According to PET-MAD-S 1.6 (machine-learned potential), the (110) surface of tetragonal C2 Nb1 W1 [P4/mmm, No. 123] (8.8 Å film) has a surface energy σ of 0.9 J/m². According to vdW-DF, the (001) surface of clinoenstatite-type magnesium metagermanate (5.1 Å film) (remark: doubtful: it includes the strain energy of another functional's geometry) has a surface energy σ of 1.3 J/m². At the GGA-PBE level, the (11-20) surface of ferroelectric lithium metatantalate [R3c, No. 161] (5.1 Å film) (remark: doubtful: it includes the strain energy of another functional's geometry) shows a surface energy σ of 1.0 J/m². At the PET-MAD-S 1.6 (machine-learned potential) level, the (001) surface of tetragonal Ge1 Hf1 V1 [I4/mmm, No. 139] (21.6 Å film) shows a surface energy σ of 1.9 J/m².